Simulation summary

VCoSi in F4̄3m, +1.6% biaxial strain in the (001) plane
functional: LDA
lowest optical phonon at the zone centre (negative if imaginary): 296.4 cm⁻¹

Ti₂NbMo₅ in C2/m
functional: MACE-MPA-0 (machine-learned potential)
lowest optical phonon at the zone centre (negative if imaginary): 161.7 cm⁻¹